Computed values

rev-vdW-DF2//r²SCAN+rVV10 gives the reaction AlI* + 2 F* → Al vacancy + AlF2I(g) at a top Al atom (originally bonded to 3 F and 3 O) on fluorine-passivated α-Al2O3(0001) with 10.2 fluorine atoms per nm² (rebuilt surface, 1.37 nm² simulation cell) (remark: not checked against measurements; the starting site has a lower form; the surface has many rebuilt forms, and lower ones may exist) a desorption energy (E_des) of the etch product of 4.09 eV.
HSE06-D3(BJ)//r²SCAN+rVV10 gives the reaction Al(NMe2)3* → Al vacancy + Al(NMe2)3(g) at a top Al atom (originally bonded to 5 F) on non-crystalline AlF3 (lateral cell area of 1.39 nm²) (remark: not checked against measurements; one site of one small amorphous model) a desorption energy (E_des) of the etch product of 4.00 eV.